According to r²SCAN+rVV10, CsAsBr₄ [P1̄] has a ΔEf of -1.04 eV atom⁻¹.
At the r²SCAN+rVV10 level, AgCu16Mg8Ge7Te32 [I-42m] shows a G of 17 GPa and a modulus of elasticity of 46 GPa.
According to r²SCAN, the Va_N⁰ defect in WZr₃N₆ [Iba2] has a ΔM_tot per vacancy of 1 Bohr magnetons.
According to HSE, AlSiCN [P3m1] has a total (electronic + ionic) dielectric constant of 9.3.